Task: estimate the HISS + transition-state theory with r2SCAN prefactors result for V_O in amorphous In-Ga-O (In:Ga = 2:1 at. ratio) (structure 2, 180 atoms per cell) (remark: a learned potential made the glass; not checked against measurements).
Answer: log₁₀(D / cm² s⁻¹) in charge state +2 at 100 °C -19.3, log₁₀(D / cm² s⁻¹) in charge state +2 at 200 °C -15.5, log₁₀(D / cm² s⁻¹) in charge state +2 at 300 °C -13.0 and log₁₀(D / cm² s⁻¹) in charge state +2 at 400 °C -11.3

Task: estimate the CCSD(T)//ωB97X-D3(BJ) result for the Br⁻ + SiHF⁺ ion-pair channel of gas-phase SiHFBr under electron impact (remark: not checked against measurements).
Answer: 0 K thermochemical limit for the reaction 8.82 eV

Q: What does r²SCAN give for Ni on Ta's site in Ta2N (P-31m)?
A: The q_Bader(Ni) is -0.24 e, the magnetic moment on the Ni atom is 0.0 μ_B, the relaxation volume is -2.4 Å³, the closest Ni-N contact is 2.07 angstrom and the closest Ni-Ta contact is 2.61 angstrom.

Q: What does B3LYP-D4/C-PCM with 12 explicit outer waters give for aqueous [PbF(OH)(H2O)2] (seesaw, singlet)?
A: The mean Pb–F bond distance is 2.324 angstrom, the mean Pb–O(hydroxo) distance is 2.270 angstrom, the mean Pb–O(water) bond distance is 2.639 angstrom, the H-bond count with outer waters (solute as donor) is 4 and the number of H-bonds accepted by the solute from the outer waters is 6.

Q: What does r²SCAN give for the 10 non-hydroxyl O atoms (those within 4 Å of the defect) at interstitial H (charge -1; as a hydroxyl; nearest metals In at 2.4 Å, In at 2.4 Å, In at 2.5 Å, In at 2.9 Å and Ga at 3.0 Å) in amorphous phase of In-Ga-Zn-O with 4:1:1 cation stoichiometry (remark: not checked against measurements; a learned potential made the glass; metals trap two of the electrons, and in HSE06 such forms are almost never as stable as charge +1; includes a lasting rearrangement of the glass; without the cell's charged background, about 0.2 eV higher per unit of positive charge)?
A: The mean O 1s binding energy shift in the initial-state approximation, relative to the same atoms without the defect is -0.14 eV.

Task: estimate the r2SCAN+rVV10 result for a full inhibitor layer of ethanethiol (bound by EtSH → C2H5S* + ½ H2) on bare TiN(100) slab (grafting density 5.0 molecules/nm², 1.78 nm² simulation cell).
Answer: average length of the S–Ti bonds anchoring the molecules to the surface 2.50 angstrom, mean Bader charge summed over the atoms of a molecule's largest adsorbed fragment -0.50 e and Δμ per cell vs. the uninhibited surface (positive for positive end outward) -1.35 e Å

Task: estimate the RPBE result for Re-doped Σ13 (510)[001] symmetric tilt grain boundary in bcc Mo (one solute per 0.76 nm² of boundary area) (remark: only its sign in r2SCAN was checked against measurements).
Answer: Rice-Wang embrittlement energy per solute atom, signed negative for embrittlers and positive for cohesion enhancers, solute at its lowest-energy site on either fracture surface 0.15 eV

Task: estimate the transition-state theory on HSE06-D3(BJ)//r2SCAN+rVV10 result for the etch step (*Ge)GeCl3 → *GeCl + GeCl2(g) (GeCl2 leaving; once the site has reacted with 2 HCl) on Ge(100)(2×1)-Cl, one Cl atop each dimer atom (in-plane supercell area: 1.28 nm2) (remark: r2SCAN+rVV10 missed its lab check on barriers; includes the strain of a crowded layer).
Answer: log10 of the rate coefficient for barrier crossing in s⁻¹ at 25 °C -4.5, log10 of the rate coefficient for barrier crossing in s⁻¹ at 250 °C 3.1 and log10 of the rate coefficient for barrier crossing in s⁻¹ at 600 °C 7.2